Within PBEsol with a finer k-mesh on r2SCAN+rVV10 geometries, a shorted capacitor of polar (Pca21) Hf0.5Zr0.5O2 (001) between Si-ended CoSi2(001) electrodes (8 cation planes thick, ordered alloy, fluorite-type CoSi2 strained to fit the film, abrupt single-domain model, polarization counted from cubic fluorite, with 1/2 O added for each outermost cation at its top interface, polarized away from the top interface) (remark: not checked against measurements; the electrode is strained by up to 5.1%; includes any change in the interface's reconstruction) is found to have an oxidation energy of the stoichiometric interface (relative to O₂ at 0 K, uncorrected) of -3.73 eV per O added.

An O atom (bonded to 1 In and 3 Zn; to 1 In and 2 Zn without the defect; 2.78 Å from the defect) at interstitial H (charge -1; as a hydroxyl; nearest metals Ga at 2.5 Å, Zn at 2.6 Å, Zn at 2.6 Å, Zn at 2.9 Å and Ga at 2.9 Å) in In-Ga-Zn oxide (amorphous, 1:1:4 metal atomic ratio) was studied in HSE06 on r2SCAN geometries (remark: such values missed their lab check; a learned potential made the glass; it may ionize in a larger cell; metals trap two of the electrons, and in HSE06 such forms are almost never as stable as charge +1), where its nuclear quadrupole coupling constant C_Q of ¹⁷O equals -1.86 MHz.

Within r2SCAN+rVV10 with HSE06 band edges, a tin-for-tellurium substitution (Sn_Te) in rhombohedral Bi₃SbTe₆ (space group R3̄m) (ordered alloy, 6c site, 3 Bi neighbours at a mean 3.07 Å, most favourable growth conditions, Δμ_Sn = -0.35 eV and Δμ_Te = -0.22 eV relative to the elements) (remark: not checked against measurements) is found to have a charge-state +4 formation energy (EF at the VB maximum) of 0.89 eV, a charge-state +3 formation energy (EF at the VB maximum) of 1.19 eV, a charge-state +2 formation energy (EF at the VB maximum) of 1.33 eV, a charge-state +1 formation energy (EF at the VB maximum) of 1.76 eV, a charge-state 0 formation energy (EF at the VB maximum) of 1.67 eV and a charge-state -1 formation energy (EF at the VB maximum) of 2.11 eV.

Within harmonic transition-state theory on optB88-vdW//rev-vdW-DF2, SiCl₄* dissociation to SiCl₃* + Cl* on the Ni/Si termination of NiSi(111), Cp-precovered at 1.9 nm⁻² (surface cell area 1.54 nm²) (remark: the same calculation in rev-vdW-DF2 missed its lab check on clean surfaces' barriers; the saddle is mainly another motion than the bond's breaking; may be too fast, as any rise to the separated fragments isn't counted) is found to have a log10 kf(200 °C) in s⁻¹ of 7.4, a log10 kf(300 °C) in s⁻¹ of 8.2, a log10 kf(400 °C) in s⁻¹ of 8.9 and a log10 of the reactive sticking probability at 300 °C, assuming no blocking by the layer of -1.6.

Within CCSD(T)//ωB97X-D3(BJ), gaseous Cu(O2CH)2 (name: bis(formato)copper) (remark: not checked against measurements; a large triples correction) is found to have a vertical ionization energy of 10.39 eV and a first adiabatic ionization energy of 9.79 eV.

Within harmonic transition-state theory on optB88-vdW//rev-vdW-DF2, the surface reaction SiH₃N(CH₃)₂* → SiH₂N(CH₃)₂* + H* over IrSi(011), Si-terminated, axes b < a < c, with a preadsorbed F density of 5.1 per nm² (surface cell area 1.57 nm²) (remark: the same calculation in rev-vdW-DF2 missed its lab check on clean surfaces' barriers; any barrier to entering the layer is left out; only an estimate, as no saddle converged; may be too fast, as any rise to the separated fragments isn't counted) is found to have a log10 of the reactive sticking probability at 300 °C, assuming no blocking by the layer of 0.0.

the reaction Ru(CH3)Cp(CO)2* → Ru(CH3)(CO)2* + (Cp)* on Ru(0001) precovered with 1.9 (Cp) per nm² (surface cell area 1.59 nm²) was studied in harmonic transition-state theory on RPBE//rev-vdW-DF2 (remark: only an estimate, as no saddle converged; may be too fast, as any rise to the separated fragments isn't counted; the reactant is unbound in this method, so this means little), where its log10 kf(200 °C) in s⁻¹ equals 2.5, its log10 kf(300 °C) in s⁻¹ equals 4.3 and its log10 kf(400 °C) in s⁻¹ equals 5.6.

The reaction Br(g) → Br(surface) on Br-covered W(110) at a coverage of 1.2 Br atoms/nm², starting from the clean surface (0.85 nm² surface cell) was studied in RPBE//r2SCAN+rVV10 (remark: r2SCAN+rVV10 missed its lab check), where its mean energy change of the reaction on going from zero to this coverage equals -3.27 eV.

Within TASK, N on the Si site near the interface of Si₂N₂O on Si(001) (3.9 Å from interface 1 on the Si side) (remark: one site in one model; the same calculation in HSE06 missed its lab check) is found to have a 0/-1 CTL with respect to the VBM of Si of 0.59 eV.

Al(CH3CH(CH2)CH3)2I adsorbed on Al/Cu-terminated θ-CuAl2(101) was studied in rev-vdW-DF2 (remark: this method missed its lab check; some starts fell apart, so it may be short-lived), where its chemisorption or physisorption energy (negative if bound) equals -1.48 eV and its formation energy w.r.t. Al(s) + CH₄(g) + HI(g) + H₂(g) equals 2.62 eV.

A pair of substitutional Mn and Ti atoms on the Cu sublattice of cubic Cu (space group Fm3̄m) (108-site supercell, pair separation 4.40 Å, lattice-site separation 4.37 Å, 2 common host neighbors) was studied in PBEsol on rescaled r2SCAN geometries (remark: the same calculation in r2SCAN missed its lab check on indium's pairs in Cu and Ag), where its E_bind (> 0 attractive, < 0 repulsive) equals 0.044 eV.

the vapor-phase conversion of TaI₅ to Ta(CH₃CH(CH₃)O)I4 by protonolysis with CH₃CH(CH₃)OH (byproduct HI) was studied in r2SCAN-D4//ωB97X-D3(BJ) (remark: the same calculation in ωB97M-V missed its lab check on transition metals' reaction enthalpies), where its molar reaction enthalpy ΔrH at T = 298 K equals -65.1 kJ mol⁻¹.

Within r2SCAN molecular dynamics, the recoil ejection of Cl from the surface of reconstructed OH-terminated amorphous Al₂O₃ after addition of HCl at 3.6 per nm² (kick along the outward normal to the Cl atom, which has no covalent bonds to the surface and is outermost, 1.11 nm² cell at 0 K, one trajectory after a recoil of 6.957 eV) (remark: a learned potential made the glass) is found to have a potential energy gained by the system at time 68.68 fs of 3.49 eV, a potential energy gained by the system at time 82.18 fs of 3.88 eV and a potential energy gained by the system at time 95.68 fs of 4.16 eV.

gaseous NbF4(OiPr) (name: tetrafluoro(isopropoxo)niobium) was studied in ωB97M-V//ωB97X-D3(BJ), where its energy change of the anion on relaxation from the neutral geometry equals -0.95 eV.

Within G0W0@ωB97X-D3(BJ)//ωB97X-D3(BJ), gaseous SiCl2(AsH3) (name: (arsine)dichlorosilicon) (remark: not checked against measurements) is found to have an electron binding energy of occupied level 10, numbered downward from the highest with degenerate levels taken together of 22.1 eV, an electron binding energy of occupied level 11, numbered downward from the highest with degenerate levels taken together of 24.3 eV and an electron binding energy of occupied level 12, numbered downward from the highest with degenerate levels taken together of 25.0 eV.

Within rev-vdW-DF2, the band of the bend of OH bonded to two Hf (mixed with the Hf-O stretch of OH bonded to two Hf; symmetric Hf-O stretch of OH bonded to two Hf; the 6th highest in wavenumber of 7 such; one mode per cell) at the reacting site after the step O-HfCl3* + H2O → O-HfCl2(OH)* + HCl (earlier: HfCl4 binds at O-H and loses Cl as HCl) on amorphous HfO₂ with 6.7 OH/nm² (cell area 1.2 nm²) (remark: such values missed their lab check in r2SCAN+rVV10; one small patch, and a learned potential made the glass; the product may have lower forms) is found to have a harmonic vibrational wavenumber ν̃ of 585 cm^-1.